Relaxed structures from a DFT study of a recoiling N atom in BN (F-43m); bonded to 4 B, 184-atom cell at 0 K, 48° from pointing at a bonded neighbour, on a line that passes 0.6 Å from the N atom 3.6 Å ahead

They can include metastable forms, forms that only their symmetry keeps from distorting, and reference structures, such as a clean host or a free molecule. Many lattices were held, and may come from another functional. Learned potentials proposed many of the starting structures, and made any amorphous part.

A supercell after a recoil (92 B and 92 N atoms), relaxed in r2SCAN:
184
Lattice="-9.0221 3.6089 5.4133 1.8044 1.8044 10.8266 0 10.8266 3.6089" pbc="T T T"
B -0.037 1.763 1.853
N -0.893 0.845 2.711
N -2.708 2.617 2.71
N -0.9 4.386 2.694
B -1.809 1.731 3.624
B -3.612 3.511 3.616
B 0.001 3.512 3.615
B -1.826 5.272 3.612
B -0.007 6.905 3.583
N -4.507 2.621 4.519
N -0.897 2.616 4.521
N -2.717 4.393 4.514
N -6.294 4.452 4.512
N -0.959 6.111 4.504
N -4.481 6.237 4.511
N -2.673 8.037 4.512
N -0.946 9.968 4.521
B 0.012 1.726 5.435
B -1.806 3.506 5.424
B -5.358 3.575 5.424
B -3.574 5.336 5.417
B -0.004 5.271 5.434
B -7.142 5.375 5.359
B -5.379 7.139 5.404
B -1.757 7.125 5.393
B -3.583 8.937 5.412
B -0.003 9.155 5.441
B -1.834 10.795 5.412
N -2.702 2.608 6.324
N 0.915 2.617 6.33
N -0.9 4.39 6.332
N -4.465 4.454 6.32
N -6.301 6.209 6.311
N -2.672 6.235 6.315
N -4.487 8.03 6.313
N -0.845 8.059 6.281
N -6.301 9.832 6.321
N -2.695 9.85 6.314
N -4.513 11.642 6.327
B -3.59 3.521 7.223
B 0.01 3.506 7.235
B -5.374 5.336 7.221
B -1.784 5.323 7.22
B -7.199 7.112 7.202
B -3.574 7.132 7.213
B 0.039 7.123 7.196
B -9.005 8.878 7.179
B -5.395 8.928 7.216
B -1.771 8.939 7.202
B -7.224 10.728 7.242
B -3.606 10.736 7.224
B -5.422 12.539 7.239
B -7.119 3.527 7.304
B 0.02 10.798 7.263
N -8.111 9.716 8.043
N -0.893 2.608 8.129
N -2.688 4.418 8.125
N 0.917 4.395 8.148
N -6.289 4.457 8.131
N -8.102 6.207 8.106
N -4.478 6.225 8.118
N -0.882 6.228 8.114
N -6.287 7.993 8.104
N -2.676 8.036 8.11
N 0.922 8.035 8.11
N -4.501 9.833 8.121
N -0.882 9.851 8.123
N -2.7 11.641 8.125
N -6.341 11.661 8.161
B -5.385 3.515 9.038
B -1.794 3.517 9.027
B -7.198 5.336 9.041
B -3.584 5.321 9.024
B 0.014 5.323 9.021
B -5.38 7.114 9.019
B -1.779 7.129 9.014
B -7.184 8.877 9.001
B -3.585 8.93 9.019
B 0.019 8.937 9.018
B -5.423 10.725 9.044
B -1.793 10.738 9.026
B -3.611 12.538 9.029
B -7.185 12.761 9.012
N 0.909 2.639 9.927
N -4.492 4.421 9.929
N -0.891 4.424 9.926
N -6.292 6.225 9.929
N -2.679 6.219 9.922
N 0.92 6.219 9.92
N -8.105 8 9.923
N -4.461 7.998 9.921
N -0.882 8.031 9.92
N -6.225 9.717 9.929
N -2.691 9.835 9.925
N 0.921 9.836 9.927
N -8.102 10.979 9.919
N -4.51 11.639 9.928
N -0.89 11.64 9.933
N -8.102 12.29 9.938
N -6.243 13.579 9.926
N -8.103 4.457 9.958
B -3.596 3.518 10.834
B -0.005 3.527 10.827
B -5.394 5.322 10.832
B -1.791 5.322 10.826
B -7.197 7.12 10.834
B -3.575 7.115 10.822
B 0.016 7.126 10.822
B -5.357 8.881 10.821
B -1.783 8.932 10.826
B -7.18 10.511 10.847
B -3.599 10.733 10.83
B 0.016 10.735 10.832
B -5.414 12.54 10.822
B -1.797 12.535 10.832
N -6.298 4.421 11.736
N -2.702 4.428 11.732
N 0.926 4.402 11.721
N -4.489 6.222 11.728
N -0.886 6.219 11.727
N -6.285 8.008 11.734
N -2.683 8.027 11.726
N 0.918 8.017 11.723
N -4.487 9.825 11.73
N -0.879 9.832 11.735
N -6.331 11.622 11.7
N -2.694 11.636 11.732
N 0.917 11.637 11.738
N -4.501 13.443 11.733
N -8.096 9.722 11.804
N -8.106 13.583 11.792
B -1.816 3.53 12.637
B -7.202 5.325 12.635
B -3.598 5.325 12.633
B 0 5.317 12.635
B -5.392 7.129 12.62
B -1.789 7.128 12.63
B -3.583 8.936 12.628
B 0.029 8.927 12.642
B -5.406 10.733 12.621
B -1.786 10.735 12.633
B -7.21 12.544 12.619
B -3.598 12.538 12.632
B 0.001 12.53 12.625
B -7.203 8.883 12.666
N -4.501 4.432 13.538
N -6.297 6.248 13.513
N -2.695 6.228 13.535
N -4.486 8.036 13.529
N -0.888 8.02 13.532
N -6.296 9.823 13.542
N -2.683 9.836 13.534
N -4.5 11.636 13.531
N -0.883 11.638 13.537
N -6.298 13.446 13.533
N -2.697 13.442 13.536
N 0.952 9.817 13.567
B -5.402 5.375 14.401
B -7.204 7.123 14.432
B -3.578 7.15 14.426
B -5.383 8.938 14.427
B -1.773 8.938 14.432
B -7.199 10.735 14.431
B -3.589 10.739 14.432
B 0.032 10.738 14.448
B -5.399 12.541 14.437
B -1.797 12.545 14.438
B 1.734 12.538 14.36
B -7.201 14.351 14.446
N -6.297 8.009 15.344
N -4.487 9.833 15.336
N -6.299 11.638 15.339
N -2.691 11.64 15.339
N -4.499 13.443 15.343
N -0.922 13.476 15.341
B -7.197 8.918 16.227
B -5.396 10.733 16.238
B -7.203 12.538 16.247
B -3.6 12.54 16.248
B -5.399 14.346 16.251
N -6.298 9.797 17.112
N -6.301 13.445 17.156
B -7.192 14.344 18.063
N -6.296 15.379 18.896
